At the LAK level, an oxygen vacancy in a TiN(001)/m-HfO<sub>2</sub>(010)/TiN(001) electrode stack (in m-HfO<sub>2</sub>, 4.3 Å from the outermost atomic plane of the electrode at interface 1, coordinated by 3 Hf, 9.4×10¹³ cm⁻²) (remark: one site in one model) shows a number of Bader electrons that the electrode gains from the defect of -0.04.